Calculated properties

According to HSE03, Rb2HfF6 (space group P-3m1) has a computed band-gap energy of 8.94 eV. At the WC level, an isolated sheet of TaSe2 shows a computed band-gap energy of 0.00 eV.